formula	symmetry	method	bulk modulus [GPa]
Zr8Al	I4/mmm	r2SCAN	94
ZrSn2	Fddd	r2SCAN+rVV10	99